Simulation summary

ωB97X-D3(BJ) predicts that gaseous As(SH)3 (name: tris(sulfanyl)arsine) has a As-S distance (center to ligand) of 2.226 Å and a S-As-S angle of 96 degrees.